Simulation summary

According to r2SCAN+rVV10, antipolar Pbca-Hf0.5Zr0.5O2 with 12.5% of the host cations replaced by lanthanum and 6.25% by molybdenum (no applied stress, one SQS realization with cell contents Hf13Zr13La4Mo2O64) (remark: not checked against measurements) has a smallest pseudocubic lattice constant of 5.099 Å, an intermediate pseudocubic lattice parameter of 5.140 Å and a longest pseudocubic axis of 5.301 Å. At the hybrid DFT (HSE06) level, monoclinic HfO2, space group P21/c, doped with holmium (18.8% of cation sites) and containing 4.69% compensating oxygen vacancies (no applied stress, one SQS realization with cell contents Hf26Ho6O61) (remark: not checked against measurements) shows a smallest pseudocubic lattice constant of 5.199 Å, an intermediate pseudocubic lattice parameter of 5.208 Å and a longest pseudocubic axis of 5.340 Å.